TaRh3Ge3 (tantalum rhodium germanide) (space group Cmcm) by r²SCAN -> mass density 11.17 g/cc, formation energy ΔEcp relative to the most competing phases 214 meV atom⁻¹, cohesion energy 5.50 eV/atom, DOS at EF 0.58 per eV per atom
intermetallic Co3Ni4Pt (space group P4/mmm) by r²SCAN -> mass density 11.10 g/cc, formation energy ΔEcp relative to the most competing phases 35 meV atom⁻¹, cohesion energy 4.84 eV/atom, DOS at EF 0.82 per eV per atom
TiTa2O7 (space group Cm) by r²SCAN+rVV10 -> mass density 6.54 g/cc, formation energy ΔEcp relative to the most competing phases 30 meV atom⁻¹, cohesion energy 7.33 eV/atom
CaTaWC (calcium tantalum tungsten carbide) (space group C2/m) by r²SCAN -> mass density 8.43 g/cc, formation energy ΔEcp relative to the most competing phases 71 meV atom⁻¹, cohesion energy 6.68 eV/atom, DOS at EF 0.26 per eV per atom
CuIn2WO4 (copper indium tungsten oxide) (space group P2/m) by r²SCAN -> mass density 8.13 g/cc, formation energy ΔEcp relative to the most competing phases 82 meV atom⁻¹, cohesion energy 5.00 eV/atom, DOS at EF 0.08 per eV per atom
Bi2ZrO5 (bismuth zirconium oxide) (space group P-4) by r²SCAN+rVV10 -> mass density 8.14 g/cc, formation energy ΔEcp relative to the most competing phases 39 meV atom⁻¹, cohesion energy 5.39 eV/atom
Ni2Al3Si (nickel aluminum silicide) (space group P4/nmm) by r²SCAN -> mass density 4.36 g/cc, cohesion energy 4.59 eV/atom, DOS at EF 0.354 per eV per atom
Ti3RuGa2Ge3 (titanium ruthenium gallium germanide) (space group P1) by r²SCAN -> mass density 6.82 g/cc, formation energy ΔEcp relative to the most competing phases 47 meV atom⁻¹, cohesion energy 4.73 eV/atom, DOS at EF 0.38 per eV per atom
WNF (space group P4/nmm) by r²SCAN -> mass density 8.38 g/cc, formation energy ΔEcp relative to the most competing phases 168 meV atom⁻¹, cohesion energy 5.82 eV/atom, DOS at EF 0.18 per eV per atom
FeScRuO5 (iron scandium ruthenium oxide) (space group P2_1/c) by r²SCAN+U -> mass density 5.50 g/cc, formation energy ΔEcp relative to the most competing phases 94 meV atom⁻¹
intermetallic La3Th4Ga3 (space group Im-3m) by r²SCAN -> mass density 8.41 g/cc, formation energy ΔEcp relative to the most competing phases 171 meV atom⁻¹, cohesion energy 4.65 eV/atom, DOS at EF 1.06 per eV per atom
LiFeGe (lithium iron germanide) (space group F-43m) by r²SCAN -> mass density 4.59 g/cc, formation energy ΔEcp relative to the most competing phases 326 meV atom⁻¹, cohesion energy 3.27 eV/atom, DOS at EF 0.06 per eV per atom
Bi4As2Se3 (space group P-3m1) by r²SCAN+D4 -> mass density 8.01 g/cc, formation energy ΔEcp relative to the most competing phases 31 meV atom⁻¹
TiV2S7 (space group P21/m) by r²SCAN+rVV10 -> mass density 3.38 g/cc, formation energy ΔEcp relative to the most competing phases 26 meV atom⁻¹, cohesion energy 4.71 eV/atom, DOS at EF 0.24 per eV per atom
Al2Hf3N5 (aluminum hafnium nitride) (space group P3m1) by r²SCAN -> mass density 8.36 g/cc, formation energy ΔEcp relative to the most competing phases 494 meV atom⁻¹, cohesion energy 6.33 eV/atom, DOS at EF 0.34 per eV per atom
CrSn3P4 (space group P1) by r²SCAN+rVV10 -> mass density 5.50 g/cc, formation energy ΔEcp relative to the most competing phases 60 meV atom⁻¹, cohesion energy 3.69 eV/atom, DOS at EF 0.26 per eV per atom
Ni3Fe6TeO15 (space group R32) by r²SCAN+U -> mass density 5.68 g/cc, formation energy ΔEcp relative to the most competing phases 19 meV atom⁻¹
CrHfNSe2 (space group P321) by r²SCAN+rVV10 -> mass density 7.74 g/cc, formation energy ΔEcp relative to the most competing phases 52 meV atom⁻¹, cohesion energy 5.47 eV/atom, DOS at EF 0.16 per eV per atom
Sn2NbTe6 (tin niobium telluride) (space group P2), NM calculation by r²SCAN+rVV10 -> mass density 6.59 g/cc, cohesion energy 3.49 eV/atom, DOS at EF 0.319 per eV per atom
ScSbO (space group P4/nmm) by r²SCAN+rVV10 -> mass density 5.79 g/cc, cohesion energy 5.55 eV/atom, DOS at EF 0.293 per eV per atom
güggenite (Cu2MgO3) by r²SCAN+U -> mass density 5.57 g/cc, formation energy ΔEcp relative to the most competing phases 19 meV atom⁻¹
V6WO12 (vanadium tungsten oxide) (space group R-3) by r²SCAN -> mass density 5.91 g/cc, formation energy ΔEcp relative to the most competing phases 56 meV atom⁻¹, cohesion energy 6.23 eV/atom
Co3Bi (space group Cmcm) by r²SCAN+rVV10 -> mass density 10.19 g/cc, formation energy ΔEcp relative to the most competing phases 385 meV atom⁻¹, cohesion energy 4.00 eV/atom, DOS at EF 0.75 per eV per atom
Ag2MgO2 (silver magnesium oxide) (space group P-1) by r²SCAN -> mass density 6.43 g/cc, formation energy ΔEcp relative to the most competing phases 61 meV atom⁻¹, cohesion energy 3.84 eV/atom
intermetallic Fe3Zn (space group P6_3/mmc) by PBEsol -> mass density 8.64 g/cc, formation energy ΔEcp relative to the most competing phases 94 meV atom⁻¹, DOS at EF 1.22 per eV per atom
ZnGa2TiO6 (space group Cm) by r²SCAN -> mass density 5.57 g/cc, formation energy ΔEcp relative to the most competing phases 33 meV atom⁻¹, cohesion energy 5.26 eV/atom
RbBa3CrTiRu2O12 (space group Cmme) by r²SCAN -> mass density 6.56 g/cc, formation energy ΔEcp relative to the most competing phases 72 meV atom⁻¹, cohesion energy 5.45 eV/atom
Li3C2I (space group Cm) by r²SCAN -> mass density 2.48 g/cc, cohesion energy 3.99 eV/atom
Co3N (space group P6322) by r²SCAN -> mass density 8.19 g/cc, formation energy ΔEcp relative to the most competing phases 174 meV atom⁻¹, cohesion energy 4.57 eV/atom, DOS at EF 0.43 per eV per atom [experiment: Co3N (hexagonal close-packed): density = 7.92 g/cm³]
Ga2RuO5 (gallium ruthenium oxide) (space group Cmcm) by r²SCAN -> mass density 5.81 g/cc, formation energy ΔEcp relative to the most competing phases 142 meV atom⁻¹, cohesion energy 4.88 eV/atom
BaHfWO6 (space group P-1) by r²SCAN -> mass density 6.78 g/cc, cohesion energy 6.83 eV/atom
La3CuO5 (space group P-1) by r²SCAN -> mass density 6.12 g/cc, formation energy ΔEcp relative to the most competing phases 36 meV atom⁻¹, cohesion energy 6.45 eV/atom